Cd5 S3 Se1 Te1(11-20) surface (space group R3m, No. 160), 8.5 Å thick film
functional: DFT-PBEsol
γ_surf: 0.3 J/m2

WC-type NbN(11-20) surface, 7.3 Å thick film
functional: DFT-PBEsol
γ_surf: 3.2 J/m2

Sc2InN3 (scandium indium nitride) (space group P21/m, No. 11), (100)-oriented surface, 16.6 Å thick film
functional: DFT-PBE
remark: doubtful: it includes the strain energy of another functional's geometry
γ_surf: 2.4 J/m2

intermetallic CuSn4(110) surface (space group Ccce, No. 68), 8.3 Å thick film
functional: r2SCAN+SOC
remark: doubtful: it includes the strain energy of another functional's geometry
γ_surf: 0.4 J/m2

TaNbN (space group P4/nmm), (100) surface, 6.3 Å film
functional: DFT-r2SCAN
γ_surf: 2.6 J/m2

baddeleyite-type TaNO(001) surface, 7.6 Å thick film
functional: MACE-MPA-0 (machine-learned potential)
γ_surf: 1.4 J/m2

thortveitite (Sc2Si2O7) (space group C2/m, No. 12), (110)-oriented surface, 15.2 Å thick film
functional: DFT-PBEsol
γ_surf: 1.0 J/m2

InAlO3 (indium aluminum oxide) (space group R3c, No. 161), (11-20)-oriented surface, 10.4 Å thick film
functional: RPBE
remark: doubtful: it includes the strain energy of another functional's geometry
γ_surf: 0.9 J/m2

MoSi2-type Hf2Cu (space group I4/mmm), (001) surface, 22.3 Å film
functional: DFT-PBEsol
remark: doubtful: it includes the strain energy of another functional's geometry
γ_surf: 2.8 J/m2

intermetallic LaYAl6(11-20) surface (space group P-6m2, No. 187), 9.6 Å thick film
functional: DFT-PBEsol
γ_surf: 1.3 J/m2

intermetallic Li3Al2(0001) surface (space group R-3m, No. 166), 18.8 Å thick film
functional: PET-OMat-S (machine-learned potential)
γ_surf: 1.8 J/m2

O4 Si1 Ti1(100) surface (space group Cmmm, No. 65), 12.6 Å thick film
functional: DFT-PBEsol
remark: doubtful: it includes the strain energy of another functional's geometry
γ_surf: 0.8 J/m2

intermetallic WMo(100) surface (space group Cmmm, No. 65), 9.4 Å thick film
functional: DFT-PBE
remark: doubtful: it includes the strain energy of another functional's geometry
γ_surf: 3.6 J/m2

MoP4 (space group C2/c), (001) surface, 11.0 Å film
functional: DFT (LDA)
remark: doubtful: it includes the strain energy of another functional's geometry
γ_surf: 1.3 J/m2

α-Hf(11-20) surface, 9.6 Å thick film
functional: optB88-vdW
remark: doubtful: it includes the strain energy of another functional's geometry
γ_surf: 2.1 J/m2

intermetallic Ti4AgCu(110) surface (space group P4/mmm, No. 123), 4.1 Å thick film
functional: r2SCAN+rVV10
remark: doubtful: it includes the strain energy of another functional's geometry
γ_surf: 2.2 J/m2